DFT results

Task: estimate the HSEsol result for anti-Ruddlesden-Popper Na₄OI₂.
Answer: calculated widest gap near the Fermi level 3.589 eV and calculated gap between filled and empty levels 3.589 eV

Q: What does r²SCAN+D3(BJ)-ATM give for mercury at the cadmium position (HgCd) in wurtzite cadmium(II) telluride in P6₃mc (1 in 18)?
A: The substitution energy is 0.75 eV.

Q: What does mBEEF give for neutral antisite tellurium on the tin sublattice (TeSn) (next to 1 Se and 5 Te) in Sn₂Ge₅Se₃Te₄ in P1 (28-atom cell, from the pure elements) (remark: doubtful: it includes the strain energy of another functional's geometry)?
A: The formation energy is 0.79 eV.

Q: What does PBEsol give for silver at the rhodium position (AgRh) in Ca₂RhPdSn₄ in Amm2 (1 in 4)?
A: The density of states within about 0.4 eV of the Fermi level is 0.379 states/eV per atom.

Task: estimate the GAM result for Ga substituting for Al (next to 6 Ni) in Pt2Ni2Cu2Al9 in P-3m1 (1 in 27).
Answer: substitution energy -0.25 eV

Task: estimate the HSE06 result for the (11-20) surface of RuCo2Ni in P-6m2 (7.7 Å film) (remark: doubtful: the run may have ended in a false, metastable or unconverged electronic or spin state).
Answer: magnetic moment 1.58 μB per atom

Task: estimate the r2SCAN result for La6Ag3Au in Amm2.
Answer: volume 29.3 Å³ per atom

Q: What does r2SCAN give for Ni substituting for Pd in La6Rh4Pd in I-42m (1 in 4)?
A: The substitution energy is 1.00 eV.

Q: What does AM05 give for Cs₂GeBrCl₄I in I4mm (remark: doubtful: it includes the strain energy of another functional's geometry)?
A: The energy of mixing from Cs2GeCl5I and Cs2GeBr5I in the I4mm structure is 0.785 meV/atom.

Q: What does HSE06 give for the (101) surface of Y3AgZn2 in P4/mmm (10.1 Å film)?
A: The calculated band gap is 0.00 eV.

Q: What does SevenNet-l3i5 (machine-learned potential) give for As substituting for Se in AgIn5S4Se4 in P-42m (1 in 8)?
A: The substitution energy is 1.24 eV.

Task: estimate the HSE06 result for the (010) surface of BeHg₄Te₅ in Cm (6.7 Å film).
Answer: ionization energy 5.41 eV

Task: estimate the SevenNet-0 (machine-learned potential) result for Ni₃PdSi₄ in I4mm (remark: doubtful: the cell and its end members may not have kept one structure).
Answer: energy of mixing from NiSi and PdSi in the Pmmn structure 29.39 meV/atom

Task: estimate the PBEsol result for a slab model of the (110) surface of Hf₂NbGa (about 7 Å thick, with Al for the outermost Ga).
Answer: calculated band gap 0.00 eV

Task: estimate the SevenNet-l3i5 (machine-learned potential) result for HfZr₃Mn₄Rh₄Ge₄ in P4̄3m.
Answer: highest zone-centre vibration of the computed cell 233.4 cm⁻¹ and energy of mixing from ZrMnRhGe and HfMnRhGe in the F-43m structure -1.250 meV/atom

Q: What does LDA give for TiSiC₂ in P3m1?
A: The hole mass (harmonic mean over directions) is 0.363 m_e.

Q: What does OFR2 give for Ta₆CN₅ in Amm2 (remark: doubtful: it includes the strain energy of another functional's geometry)?
A: The formation energy is -1.24 eV per atom.

Q: What does PBEsol give for the (100) surface of YFe₄Ge₂ in P4₂/mnm (7.1 Å film)?
A: The surface energy is 2.06 J/m².

Q: What does PBEsol give for the (110) surface of TaW2Mo in P4mm (6.7 Å film)?
A: The work function is 4.84 eV.

Task: estimate the r²SCAN+D3(BJ)-ATM result for zinc at the aluminum position (ZnAl) (site 4 of 5) in Ti₄CuAl₅ in P3m1 (1 in 20).
Answer: substitution energy 0.50 eV

Task: estimate the PBEsol result for Mg₂Hf₂Pt₃ in R3̄m.
Answer: density of states within about 0.4 eV of the Fermi level 0.461 states/eV per atom

Q: What does PBEsol give for iron at the nickel position (FeNi) in La₅Ni₂Al in Fmmm (1 in 8)?
A: The substitution energy is 0.81 eV.

Q: What does PBEsol+D3 give for La2OS2 in Cmc21?
A: The electron effective mass is 0.63 electron masses.

Q: What does PBEsol give for the (110) surface of CrFeSb4 in P2/m (11.1 Å film)?
A: The surface energy is 0.99 J/m².